Computed values

Crystal  Theory  Remark  0 K thermochemical threshold energy [eV]
F⁺ fragment ion production via e⁻ + BF(NH₂) → B(NH₂) + F⁺ + 2e⁻ in the gas phase  ωB97M-V//ωB97X-D3(BJ)  not checked against measurements  22.88